Simulation summary

Cl + Re system (two neutral atoms in free space), different orbitals for different spins, lowest state found by scalar-relativistic r²SCAN → number of excess majority-spin electrons at a distance of 1.3 Å 0.00, number of excess majority-spin electrons at a distance of 1.4 Å 2, number of excess majority-spin electrons at a distance of 1.5 Å 4, number of excess majority-spin electrons at a distance of 1.6 Å 4, number of excess majority-spin electrons at a distance of 1.8 Å 4, number of excess majority-spin electrons at a distance of 2 Å 4
isolated neutral Sb–Sb atom pair, different orbitals for different spins, lowest state found by scalar-relativistic r²SCAN → number of excess majority-spin electrons at a distance of 2.4 Å 0.00
an isolated pair of neutral Ti and Lu atoms, lowest electronic state found, spin-unrestricted by scalar-relativistic MP2 (remark: less sure, as one determinant describes the pair poorly; unlike r2SCAN's) → number of excess majority-spin electrons at a distance of 2 Å 1
isolated neutral Y–Y atom pair, different orbitals for different spins, lowest state found by scalar-relativistic LDA (remark: unlike r2SCAN's) → number of excess majority-spin electrons at a distance of 1.8 Å 0.00, number of excess majority-spin electrons at a distance of 2.4 Å 0.00